DFT results

Crystal & Symmetry & Case & Method & Result \\
\hline
Pt$_2$NiCu$_3$(001) slab & #141 & film 11.0 angstroms in thickness & r²SCAN+rVV10 & computed band gap 0.0 eV \\
Ag$_2$GeS$_2$Se(110) slab & #36 & film 6.0 angstroms in thickness & DFT (LDA) & E$_{vac}$ − E$_{CBM}$ 4.2 eV \\